Calculated properties

polar o-ZrO2 co-doped with cation-site Ga (12.5%) and anion-site F (6.25%) (cell and ions relaxed to zero stress, single Zr28Ga4O60F4 SQS cell, single-domain state, 1 along the long axis, 3 along P measured from the fluorite phase) was studied in DFT-HSE06 (remark: not checked against measurements; functionals disagree widely), where its piezoelectric strain coefficient d33,f of a laterally clamped film, along c equals 0.32 pm/V. GaN (wurtzite), In content 33.3% of cation sites ((0001) thin film under +3% biaxial strain, one quasirandom Ga32In16N48 supercell, monodomain state) was studied in DFT (LDA) (remark: the same calculation in r2SCAN+rVV10 missed its lab check), where its effective d33 of a film clamped by its substrate, along the film normal equals 5.07 pm/V. Within DFT-r2SCAN, wurtzite AlN with Zn on 8.33% of the cation sites and Hf on 8.33% of the cation sites ((0001) film at -1% biaxial strain, one quasi-random Al40Zn4Hf4N48 cell, single domain) (remark: the same calculation in r2SCAN+rVV10 missed its lab check) is found to have an effective d33 of a film clamped by its substrate, along the film normal of 4.33 pm/V. polar Pca2₁ Hf0.5Zr0.5O2 with anion-site N at 3.12% and charge-compensating O vacancies at 1.56% of the O sites ((001) film with ε_xx = ε_yy = +2% in the film plane, one quasirandom Hf16Zr16O61N2 supercell, monodomain, index 1 for the long axis, index 3 for the polarization direction relative to fluorite) was studied in DFT (LDA) (remark: not checked against measurements), where its effective d33 of a film clamped by its substrate, along the film normal equals -4.92 pm/V. the polar Pca2₁ phase of Hf0.5Zr0.5O2 with 6.25 cat.% Sc and compensating vacancies on 1.56% of O sites ((111) film with ε_xx = ε_yy = -3% in the film plane, one quasirandom Hf15Zr15Sc2O63 supercell, monodomain, index 1 for the long axis, index 3 for the polarization direction relative to fluorite) was studied in DFT-PBEsol (remark: not checked against measurements), where its effective d33 of a film clamped by its substrate, along the film normal equals -3.60 pm/V. GaN (wurtzite), Sc content 58.3% of cation sites (zero stress, one Sc28Ga20N48 special quasirandom structure (SQS), single-domain) was studied in DFT-r2SCAN (remark: the same calculation in r2SCAN+rVV10 missed its lab check), where its piezoelectric strain coefficient d33,f of a laterally clamped film, along c equals 32.21 pm/V. Within DFT (LDA), wurtzite-structure AlN containing 16.7 at.% calcium and 16.7 at.% zirconium relative to total cations ((0001) thin film under +3% biaxial strain, one quasirandom Al32Ca8Zr8N48 supercell, monodomain state) (remark: the same calculation in r2SCAN+rVV10 missed its lab check) is found to have an effective d33 of a film clamped by its substrate, along the film normal of 19.74 pm/V. Within DFT-r2SCAN, polar orthorhombic (Pca21) ZrO2 with Sr on 3.12% of the cation sites and compensating vacancies on 1.56% of the O sites ((111) film at +3% biaxial strain, one quasi-random Zr31SrO63 cell, single domain, axis 1 the long one and 3 along the polarization as counted from fluorite) (remark: not checked against measurements; the polar phase is strongly distorted) is found to have an effective d33 of a film clamped by its substrate, along the film normal of 11.37 pm/V.